Simulation summary

| formula | system | functional | remark | electric quadrupole coupling constant C_Q of the O-17 nucleus [MHz] |
|---|---|---|---|---|
| am-InGaZnO<sub>4</sub> | O atom (bonded to 2 Ga and 1 Zn; 3.65 Å from the defect) at an O vacancy (charge 0; the missing O was bonded to 1 In and 2 Zn; nearest metals Zn at 1.9 Å, In at 1.9 Å, Zn at 2.3 Å, Ga at 2.8 Å and Ga at 3.0 Å) | HSE06 on r2SCAN geometries | such values missed their lab check; a learned potential made the glass | 6.33 |